Computed values

[HISS + transition-state theory with a kT/h prefactor] Si dangling bond with three Si back-bonds near the SiO2/Si0.75Ge0.25(001) interface, the Si0.75Ge0.25 strained to Si, 0.8 Å into the Si0.75Ge0.25 from interface 2, total charge 0, reaction: Si-F → bare Si + F in a nearby bond (remark: one path at one site in one model; the bonds that change differ from those named; not checked against measurements): log₁₀(kf / s⁻¹) at 125 °C = -22.5, log₁₀(kf / s⁻¹) at 400 °C = -7.8